{"compound": "In3N2P", "space_group": "Cmc21", "system": "Ga substituting for In (site 3 of 3), 1 in 12", "method": "hybrid DFT (HSE06)", "substitution energy [eV]": -0.43}
{"compound": "orthorhombic Ba₂CuO₃", "space_group": "Immm", "system": "Sc atom occupying a Cu lattice site (Sc_Cu), 1-in-5 replacement", "method": "hybrid DFT (HSE06)", "remark": "doubtful: it includes the strain energy of another functional's geometry", "substitution energy [eV]": -5.59}